Compound & Symmetry & Method & Remark & Result \\
\hline
Fm-3m NbN(100) on Fm-3m K2Te(111) & - & r2SCAN+rVV10 & this method failed a lab check: work of separation & ideal work of separation (W_sep) 0.359 J m-2 \\
Ti4AlC3 & P6_3/mmc & r2SCAN & - & modulus of rigidity (G) 150 GPa; modulus of elasticity in tension 353 GPa \\
a-Al2O3/CaPt interface & - & r2SCAN with HSE06 band edges & a learned potential made the glass; doubtful & p-type Schottky barrier 4.96 eV \\
ScGe(001) grown on Ta3N5(001) & - & r2SCAN+rVV10 & - & closest atomic contact across the interface 2.12 Å; interface dipole -0.0394 eV \\
NiAs(10-11) grown on NaScO2(0001) & - & r2SCAN+rVV10 & - & closest atomic contact across the interface 1.86 Å; interface dipole 3.90 eV \\
R-3m Y2C(0001) on Fm-3m Cu(100), fit 3 & - & r2SCAN+rVV10 & - & ideal work of separation (W_sep) 2.83 J m-2; closest atomic contact across the interface 2.71 Å; contact potential -0.640 eV \\
InSe(0001) (P6_3/mmc) grown on La2O2Se(0001) & - & r2SCAN+rVV10 & - & ideal work of separation (W_sep) 0.416 J m-2; closest atomic contact across the interface 3.38 Å; interface dipole -0.123 eV \\
LaOCl/Cu2WS4 bilayer & - & r2SCAN+rVV10 with HSE06 band edges & - & Ec(top layer) - Ec(bottom layer) 1.73 eV \\
Tl(0001) grown on Ti2C(111) & - & r2SCAN+rVV10 & - & ideal work of separation (W_sep) 2.49 J m-2; closest atomic contact across the interface 2.78 Å; contact potential -1.04 eV \\
Pmmn CuTe(001) on P63mc CdSe(11-20) & - & r2SCAN+rVV10 & this method failed a lab check: work of separation & ideal work of separation (W_sep) 0.218 J m-2 \\
CaO(100)/BaSiO3(001) stack & - & r2SCAN+rVV10 with HSE06 band edges & - & Ev(film) - Ev(substrate) 1.93 eV; Ec(film) - Ec(substrate) 0.787 eV \\
BiFeO3(11-20)/BaSnO3(110) stack & - & r2SCAN+rVV10 with HSE06 band edges & - & Ev(film) - Ev(substrate) 1.07 eV; Ec(film) - Ec(substrate) 1.86 eV \\
Fm-3m CaSe(100) on P63/mmc MoTe2(0001) & - & r2SCAN+rVV10 & - & ideal work of separation (W_sep) 0.327 J m-2; closest atomic contact across the interface 3.77 Å; interface dipole -0.235 eV \\
Nd2O2Te(103) grown on AlP(110) & - & r2SCAN+rVV10 & - & ideal work of separation (W_sep) 0.778 J m-2; closest atomic contact across the interface 1.80 Å; interface dipole -1.17 eV \\
Zn0.75Cd0.25Se/Zn0.75Cd0.25Se0.875Te0.125 on InP(001) & - & HSE06 + spin-orbit coupling & - & Ec(second layer) - Ec(first layer) 0.0298 eV; Ev(first layer) - Ev(second layer) -0.191 eV; calculated band gap of the first layer 1.86 eV; calculated band gap of the second layer 1.70 eV \\
Mo2B(001) grown on Ta2B(001) & - & r2SCAN+rVV10 & - & ideal work of separation (W_sep) 6.87 J m-2; closest atomic contact across the interface 1.93 Å; contact potential -0.831 eV \\